Task: estimate the LDA result for a neutral Br-site vacancy in TlGeF₂Br (P-1) (30-atom supercell, referenced to the pure elements) (remark: doubtful: it includes the strain energy of another functional's geometry).
Answer: formation energy E_f 3.47 eV

Q: What does HSE12s give for a (10-10)-oriented surface of zirconium cobalt carbide ZrCoC (P-62m) (10.3 Å slab)?
A: The mean density of states in a window of roughly ±0.2 eV centred on E_F is 0.219 states/eV per atom, the spin polarisation near the Fermi level is 10.48 % and the maximum local spin moment is 2.212 Bohr magnetons.